DFT-PBEsol run on SnZn3Hf4O12 in Im-3 finished: C44 = 68.50 GPa, Poisson's ratio (Voigt–Reuss–Hill average) = 0.315, isotropic aggregate V_P = 6.088 km/s, polycrystalline transverse sound velocity = 3.164 km/s, θ_D from the mean sound velocity = 463.5 K
DFT-PBEsol run on Cr2TiS4 in C2/m, [001] axis strained uniaxially by -2% finished: volume per atom = 15.8 Å³/atom
DFT (LDA) run on YScAlN3 in Cm, [010] axis strained uniaxially by +3% finished: computed band gap E_g = 0.27 eV
DFT-r2SCAN run on ZrSi3O8 in P2/m finished: polycrystalline transverse sound velocity = 6.029 km/s, θ_D from the mean sound velocity = 958.5 K
SevenNet-0 (machine-learned potential) run on V4AlTe8 in F-43m finished: Voigt–Reuss–Hill shear modulus = 13.78 GPa, Young's modulus (Voigt–Reuss–Hill average) = 33.02 GPa, C11 = 31.94 GPa, C12 = 11.41 GPa, C44 = 16.77 GPa
PBE+D3 run on In2Ga2PSb3 in Amm2, +0.8% biaxial strain in the (001) plane finished: volume per atom = 30.0 Å³/atom
PW91 run on In4N3P in P3m1 finished: density of states within about 0.2 eV of the Fermi energy = 0.091 states/eV per atom
DFT-PBEsol run on CoNiCuAl3 in P3m1 finished: ρλ along the c-axis = 13.43 10⁻¹⁶ Ω m²
PET-OMat-S (machine-learned potential) run on HfNbSi2 in Pmmm finished: E_f = -0.39 eV atom⁻¹
PET-OMAD-S (machine-learned potential) run on GaAlO3 in R3c, biaxial ε_∥ = +0.75%, (10-10) plane finished: volume per atom = 9.2 Å³/atom
MACE-MPA-0 (machine-learned potential) run on In2AlP2As in I-4m2 finished: Voigt–Reuss–Hill shear modulus = 30.49 GPa, Young's modulus (Voigt–Reuss–Hill average) = 80.12 GPa, C11 = 122.7 GPa, C12 = 33.19 GPa, C13 = 58.38 GPa, C33 = 100.1 GPa
PET-OMat-S (machine-learned potential) run on Sr2HfNbO6 in P4/mmm, +1.5% uniaxial strain along [001] finished: volume per atom = 14.1 Å³/atom